Calculated properties

Calculations on CdHg3Se4 (P-43m) with DFT (PBEsol) yield a formation energy from the elements of -0.3 eV/atom. With r2SCAN+rVV10, we obtain for FeCo2NiN (P4/mmm) a formation energy from the elements of 0.0 eV/atom. Calculations on SnGeAs2Se2 (Pnna, orthorhombic) with DFT (PBEsol) (remark: doubtful: it includes the strain energy of another functional's geometry) yield a formation energy from the elements of -0.1 eV/atom. With HSE06 hybrid DFT, we obtain for Pt3Pd6TlCd2 (C2/m) a formation energy from the elements of -0.3 eV/atom. With r2SCAN+D3(BJ), we obtain for MgB2F8 (C2/m, monoclinic) a formation energy from the elements of -3.3 eV/atom. Calculations on Ti4Ga3 (P6/mmm, hexagonal) with r2SCAN meta-GGA yield a formation energy from the elements of -0.5 eV/atom. Calculations on LaAgGa6 (P4/mmm, tetragonal) with optB88-vdW yield a formation energy from the elements of -0.3 eV/atom. Calculations on InGaPSb (Pmn2_1, orthorhombic) with SCAN+rVV10 (remark: doubtful: it includes the strain energy of another functional's geometry) yield a formation energy from the elements of -0.2 eV/atom.